Computed values

| Formula | Case | Theory | Remark | Zero-point correction to the reaction energy (from the separated reactants to the separated products) [eV] |
|---|---|---|---|---|
| hydroxylated anatase TiO2(001), with 4.7 terminal OH per nm² | etch step *Ti + *OH + HF(g) + H2O(g) → *Ti-F + H2O(g) + H2O(g) (HF turning OH into H2O, with H2O as the proton's relay), 1.28 nm² cell | r2SCAN+rVV10 | other bonds change too | 0.01 |